Simulation summary

r²SCAN run on amorphous InGaZnO4, O atom (bonded to 1 In, 1 Ga and 1 Zn; 3.62 Å from the defect) at an O vacancy holding one H (charge -1; as H on metal; the missing O was bonded to 1 In, 1 Ga and 1 Zn; nearest metals Ga at 1.4 Å, In at 1.7 Å, Zn at 2.2 Å, Zn at 3.3 Å and In at 3.5 Å) (remark: not checked against measurements; a learned potential made the glass; metals trap two of the electrons, and in HSE06 such forms are almost never as stable as charge +1; without the cell's charged background, about 0.2 eV higher per unit of positive charge; with the core hole its sign may differ) finished: initial-state O 1s core-level binding energy shift relative to the O average in the defect-free film = -0.61 eV, O 1s binding energy shift without final-state effects, relative to the same atom in the absence of the defect = 0.05 eV